Computed values

When Ba3Mn4Ni2P6 (space group Fmmm) is calculated with DFT-r2SCAN, the formation energy is -0.94 eV per atom.

We ran DFT-PBE on Zr2TiSi6 (space group Cmcm) and found that its formation energy is -0.62 eV per atom.

When the silver barium oxide AgBa2O3 (space group Immm, no. 71) is calculated with DFT-HSE06, the formation energy is -1.80 eV per atom.

We ran r2SCAN+rVV10 on the indium aluminum selenide InAlSe3 (space group R3m, no. 160) and found that its formation energy is -0.82 eV per atom.

When the barium strontium beryllium phosphide BaSrBe4P4 (space group Cmmm, no. 65) is calculated with DFT-r2SCAN, the formation energy is -0.84 eV per atom.

When the Lu-Mg-Sn compound Lu2MgSn2 (space group I4/mmm, no. 139) is calculated with DFT-r2SCAN, the formation energy is -0.52 eV per atom.

We ran DFT-PBE on the yttrium magnesium sulfide Y2Mg7S10 (space group C2/m, no. 12) and found that its formation energy is -1.61 eV per atom.

When the cadmium gallium chloride CdGaCl4 (space group P-1, no. 2) is calculated with rev-vdW-DF2, the formation energy is -1.15 eV per atom.

We ran DFT-r2SCAN on the barium tantalum vanadium oxide Ba3TaVO8 (space group R3m, no. 160) and found that its formation energy is -3.19 eV per atom.

We ran r2SCAN+U on RbNbO3 (space group P4mm) and found that its formation energy is -2.80 eV per atom.

When the manganese titanium vanadium oxide MnTiVO4 (space group P4122, no. 91) is calculated with r2SCAN+U, the formation energy is -2.67 eV per atom.

We ran r2SCAN+U on Ra3BaCo4O12 (space group Cm) and found that its formation energy is -1.79 eV per atom.

We ran DFT-r2SCAN on the thorium germanide Th2Ge (space group I4/mcm, no. 140) and found that its formation energy is -0.64 eV per atom.

We ran HSEsol on the copper gallium iodide CuGaI4 (space group I-4, no. 82) and found that its formation energy is -0.53 eV per atom.

We ran DFT-r2SCAN on the zinc manganese fluoride ZnMnF4 (space group I41md, no. 109) and found that its formation energy is -2.74 eV per atom.

We ran DFT-r2SCAN on the yttrium cobalt telluride Y6CoTe2 (space group Amm2, no. 38) and found that its formation energy is -0.72 eV per atom.